Calculations on CHCHCCHO* dissociation to CHCHCCO* + H* at the (100) surface of rhodium with RPBE//rev-vdW-DF2 (remark: not checked against measurements) yield a reaction energy relative to isolated adsorbed species, without coadsorbate interactions of 0.00 eV.
Calculations on the reaction Ir(EtCp)(cod)* + O* → Ir(cyclo[C(CH2CH2)CHCHCHCH])(cod)* + OH* on Ir(100) (cod: 1,5-cyclooctadiene) with RPBE//rev-vdW-DF2 (remark: this method puts whole depositions too far uphill; an adsorbate's ring lies on the surface, and has nearly left its metal) yield a reaction energy relative to isolated adsorbed species, without coadsorbate interactions of -1.98 eV.
With r2SCAN+rVV10//rev-vdW-DF2, we obtain for the N2H4* → NH2NH* + H* step on the (0001) facet of Ru precovered with 2.0 TMM per nm² (1.02 nm² cell, tmm: trimethylenemethane) (remark: not checked against measurements) a reaction energy relative to isolated adsorbed species, without coadsorbate interactions of -1.01 eV.
Calculations on the surface reaction AlH3* → AlH2* + H* on aluminum-terminated D023-ZrAl3(110) with RPBE//rev-vdW-DF2 (remark: this method puts whole depositions too far uphill) yield a reaction energy relative to isolated adsorbed species, without coadsorbate interactions of 0.17 eV.